{"compound": "Ag₃GeS₄", "space_group": "Pmn2₁", "system": "neutral V_Ge, 32-atom cell, from the pure elements", "method": "r²SCAN", "E_form [eV]": 1.88}
{"compound": "Th3P4-type La₃Te₄", "system": "neutral Heᵢ, 28-atom cell, Te-rich", "method": "PBEsol", "E_form [eV]": 1.26}
{"compound": "ZrTi₇C₄", "space_group": "Pm", "system": "neutral V_C (site 3 of 3), 36-atom cell, from the pure elements", "method": "PBEsol", "E_form [eV]": 3.07}
{"compound": "V₂Pt₃Se₅Te₅", "space_group": "P1", "system": "neutral Vac_Pt (site 1 of 3), 30-atom cell, from the pure elements", "method": "r²SCAN+rVV10", "remark": "doubtful: it includes the strain energy of another functional's geometry", "E_form [eV]": 1.95}
{"compound": "SiAs₂ (silicon diarsenide)", "system": "neutral V_As (site 3 of 4) in a sheet, 48-atom cell, As-rich", "method": "PBEsol+D3", "remark": "doubtful: it includes the strain energy of another functional's geometry", "E_form [eV]": 1.82}
{"compound": "In₄AlP₂As₃", "space_group": "Imm2", "system": "neutral As_In (site 3 of 4), 30-atom cell, from the pure elements", "method": "r²SCAN", "E_form [eV]": 2.23}
{"compound": "MgSc₃Au₂", "space_group": "P4/mmm", "system": "neutral Au_Sc (14-fold site), 54-atom cell, from the pure elements", "method": "HSE06", "remark": "doubtful: it includes the strain energy of another functional's geometry", "E_form [eV]": 0.34}
{"compound": "HfCrCo", "space_group": "Amm2", "system": "neutral V_Cr (next to 2 Co, 4 Cr and 6 Hf), 36-atom cell, from the pure elements", "method": "TM", "remark": "doubtful: it includes the strain energy of another functional's geometry", "E_form [eV]": 2.96}